DFT results

* SrMg in Pm$\bar{3}$m: DFT (r2SCAN) formation energy -0.05 eV per atom